First-principles data

crystal, symmetry, system, functional, remark, result
monoclinic Fe2Sr2LiN3, C2/c, -, DFT-r2SCAN, -, density 4.56 g/cm³; energy above competing phases -63 meV/atom; cohesive energy 4.31 eV/atom
tetragonal InLa2O2, I4/mmm, -, DFT-r2SCAN, without scattering by spins, lattice thermal conductivity along a at 300 K by the Boltzmann equation in r2SCAN 4.28 W/(m K); lattice thermal conductivity along b at 300 K by the Boltzmann equation in r2SCAN 4.28 W/(m K); lattice thermal conductivity along c at 300 K by the Boltzmann equation in r2SCAN 1.17 W/(m K); mean lattice thermal conductivity with one isotope of each element at 300 K by the Boltzmann equation in r2SCAN 3.25 W/(m K); lattice thermal conductivity in its best direction at 300 K by the Boltzmann equation in r2SCAN 4.28 W/(m K)
orthorhombic Rh5Fe2Ge, Pbam, -, "r2SCAN, with independent particles", -, film's extinction coefficient k at 365 nm 3.42; film's refractive index n at 365 nm 2.32
tetragonal HgMgSi2P4, I-4, -, r2SCAN+rVV10, -, bulk modulus 84 GPa
trigonal Ir2CaSr3O9, P-3m1, -, DFT-r2SCAN, the magnetic order is undecided, net moment 0.00 μB/atom
monoclinic ZnCu2GeTeS3, Cm, -, Boltzmann equation in r2SCAN, -, "share of the lattice thermal conductivity that is tunnelling between modes in r2SCAN at 300 K 1.74 %; ratio of the best direction's lattice thermal conductivity to the worst's at 300 K by the Boltzmann equation in r2SCAN 1.24; lattice thermal conductivity in its worst direction at 300 K by the Boltzmann equation in r2SCAN 6.05 W/(m K); mean width of the phonons, as a share of their frequency, in r2SCAN at 300 K 2.7 %; mean lattice thermal conductivity at 300 K by the Boltzmann equation in r2SCAN 6.69 W/(m K)"
monoclinic Zn3Sr4Ge, C2/m, -, DFT-r2SCAN, -, volume 30.8 Å³/atom
3R-CaGe2, -, -, DFT-r2SCAN, -, energy of formation -0.56 eV/atom
tetragonal In2Ni2La, P4/nmm, -, DFT-r2SCAN, -, density 7.85 g/cm³; energy above competing phases 78 meV/atom; cohesive energy 3.98 eV/atom; states at Fermi level 0.76 per eV per atom
zinc blende BP, F-43m, (331) surface, r2SCAN+rVV10, may be polar, surface energy 2.64 J/m2
rhombohedral LuLi3O3, R-3, -, DFT-HSE06, -, calculated least direct gap 6.29 eV; calculated band gap with spin-orbit coupling 6.26 eV; density 5.51 g/cm³; energy above competing phases 39 meV/atom
orthorhombic HfGeTe3, Pnma, -, HSE06+D3, -, calculated least direct gap 0.54 eV; density 7.10 g/cm³; energy above competing phases 58 meV/atom
orthorhombic In2CuY, Cmcm, -, "Meep, on r2SCAN+rVV10", -, contrast of the mask's dense lines 92.2 %; mask's difference in best focus between two pitches 13.2 nm
orthorhombic Mn2Cu3Ca4O4S4, Ibam, -, DFT-r2SCAN, -, net moment 0.00 μB/atom
hexagonal GaSc3N2, P6_3/mmc, (0001) surface, DFT-r2SCAN, -, surface energy 2.02 J/m2
Y2ZrO5, Cmcm, temperature: 300, DFT-HSE06, -, lattice thermal conductivity along c at 300 K by the Boltzmann equation in HSE06 14.18 W/(m K)